Computed values

We ran rev-vdW-DF2 on MoO$_2$F$_2$ on Mo(110) and found that its shortest bond from adsorbate Mo to surface Mo is 2.56 Å, its shortest bond from adsorbate O to surface Mo is 2.10 Å, its Mo-F bond length within the adsorbate is 1.89 Å and its Mo-O bond length within the adsorbate is 2.12 Å.